DFT results

## Cs$_2$Sn$_2$Se$_3$ [P$\bar{1}$]
r2SCAN+rVV10 results
electric field gradient V$_{zz}$ at Cs: 6.00 ×10²¹ V/m²
asymmetry parameter η of the Cs EFG tensor: 0.49
absolute value of eQV_zz/h at the cesium nucleus: 0.497 MHz
highest NQR transition frequency for Cs: 0.104 MHz
electric field gradient V$_{zz}$ at Sn: -13.8 ×10²¹ V/m²
asymmetry parameter η of the Sn EFG tensor: 0.14

## Heusler TbAu₂In
DFT-r2SCAN results
In 5p orbital occupancy per atom: 2.4
centre of gravity of the occupied In 5p states with respect to the Fermi energy: -3.08 eV